{"compound": "Ta3Ni4", "space_group": "I4/mmm", "system": "uniaxially strained by -1% along [100]", "method": "LDA", "density of states within about 0.2 eV of the Fermi level [states/eV per atom]": 0.522}
{"compound": "Mg2ScAs2", "space_group": "P-3m1", "system": "-3% biaxial strain parallel to (10-10)", "method": "r2SCAN+D3(BJ)-ATM", "density of states within about 0.2 eV of the Fermi level [states/eV per atom]": 0.431, "energy relative to the unstrained cell [meV/atom]": 15.34, "mean in-plane stress, positive in tension [GPa]": -4.009}
{"compound": "Co4Cu", "space_group": "I4/m", "method": "LDA", "density of states within about 0.2 eV of the Fermi level [states/eV per atom]": 1.044, "spin polarisation near the Fermi level [%]": -64.76, "largest spin moment on one atom [μB]": 1.544}
{"compound": "Pd3WSe5", "space_group": "R3", "method": "r2SCAN-L", "density of states within about 0.2 eV of the Fermi level [states/eV per atom]": 0.536}
{"compound": "TaNi7", "space_group": "I4/mmm", "system": "fixed TaPd7 cell", "method": "r2SCAN", "density of states within about 0.2 eV of the Fermi level [states/eV per atom]": 1.264, "spin polarisation near the Fermi level [%]": -62.64, "largest spin moment on one atom [μB]": 0.907}
{"compound": "NiAu2In3", "space_group": "P3m1", "method": "WC", "density of states within about 0.2 eV of the Fermi level [states/eV per atom]": 0.403}
{"compound": "InSe", "space_group": "I4/mmm", "method": "r2SCAN+D3(BJ)", "density of states within about 0.2 eV of the Fermi level [states/eV per atom]": 0.058}
{"compound": "GdC2", "space_group": "C2/m", "method": "r2SCAN+SOC", "density of states within about 0.2 eV of the Fermi level [states/eV per atom]": 0.092, "largest spin moment on one atom [μB]": 6.767, "largest orbital moment on one atom, in size [μB]": 0.005}
{"compound": "WSi", "space_group": "P4/nmm", "method": "HSE06", "density of states within about 0.2 eV of the Fermi level [states/eV per atom]": 0.174, "mean Fermi velocity [10⁵ m/s]": 5.627}
{"compound": "HfAuZn4", "space_group": "P6/mmm", "method": "OFR2", "density of states within about 0.2 eV of the Fermi level [states/eV per atom]": 0.349}
{"compound": "AlB2-type TiB2", "method": "PBEsol", "density of states within about 0.2 eV of the Fermi level [states/eV per atom]": 0.130}
{"compound": "B2 NiTi", "space_group": "Pm-3m", "system": "at 16 GPa", "method": "LDA", "density of states within about 0.2 eV of the Fermi level [states/eV per atom]": 1.309, "mean Fermi velocity [10⁵ m/s]": 3.638}
{"compound": "Rh5Co", "space_group": "P-3m1", "method": "HSE06", "density of states within about 0.2 eV of the Fermi level [states/eV per atom]": 0.734, "spin polarisation near the Fermi level [%]": -12.81, "largest spin moment on one atom [μB]": 2.328}
{"compound": "RuN2", "space_group": "Pnnm", "method": "TPSS", "density of states within about 0.2 eV of the Fermi level [states/eV per atom]": 0.383}
{"compound": "2H-TaSe2", "system": "uniaxially strained by +1.2% along [1-100]", "method": "r2SCAN+D3(BJ)", "density of states within about 0.2 eV of the Fermi level [states/eV per atom]": 0.786, "energy relative to the unstrained cell [meV/atom]": 1.442, "uniaxial stress, positive in tension [GPa]": 1.756}
{"compound": "Ca5Pb4Al", "space_group": "P4/mmm", "method": "LDA", "density of states within about 0.2 eV of the Fermi level [states/eV per atom]": 0.418}